{"compound": "C8H22CeCl3O3", "space_group": "P-1, triclinic", "method": "r2SCAN+rVV10", "average volume per atom [Å3/atom]": 10.1}
{"compound": "CaSb2Zr", "space_group": "R3m, rhombohedral", "method": "r2SCAN+rVV10", "average volume per atom [Å3/atom]": 28.4}
{"compound": "BaCa3Ni2", "space_group": "C2/m, monoclinic", "method": "r2SCAN+rVV10", "average volume per atom [Å3/atom]": 31.6}
{"compound": "Br4InLiMn", "space_group": "P21/m, monoclinic", "method": "r2SCAN+U+rVV10", "average volume per atom [Å3/atom]": 29.1}
{"compound": "Nb4TiZr", "space_group": "P2/m, monoclinic", "method": "r²SCAN", "average volume per atom [Å3/atom]": 18.7}
{"compound": "LaCuP", "space_group": "P-6m2", "method": "r²SCAN", "average volume per atom [Å3/atom]": 20.1}
{"compound": "BaMg4Mn6O15", "space_group": "Im-3m, cubic", "method": "r2SCAN+U", "average volume per atom [Å3/atom]": 10.9}
{"compound": "Tl4Pm3YS8", "space_group": "R-3m", "method": "r2SCAN+rVV10", "average volume per atom [Å3/atom]": 26.9}
{"compound": "Dy2Ge6Pd", "space_group": "Cmce, orthorhombic", "method": "r²SCAN", "average volume per atom [Å3/atom]": 19.7}
{"compound": "NiSb2Y2", "space_group": "P63/mmc, hexagonal", "method": "r²SCAN", "average volume per atom [Å3/atom]": 24.5}
{"compound": "Rh3SnBi2", "space_group": "Cmcm", "method": "r²SCAN", "average volume per atom [Å3/atom]": 20.3}
{"compound": "SrNi2Si", "space_group": "P63/mmc", "method": "r²SCAN", "average volume per atom [Å3/atom]": 18.3}
{"compound": "Fe2Ga5Y4", "space_group": "P2/m, monoclinic", "method": "r²SCAN", "average volume per atom [Å3/atom]": 21.2}
{"compound": "K7LiSi8", "space_group": "Pa-3, cubic", "method": "r²SCAN", "average volume per atom [Å3/atom]": 30.5}
{"compound": "CoMn3Mo2", "space_group": "R-3m, rhombohedral", "method": "r²SCAN", "average volume per atom [Å3/atom]": 12.9}
{"compound": "MnO6PaTl", "space_group": "P312, trigonal", "method": "r²SCAN", "average volume per atom [Å3/atom]": 12.7}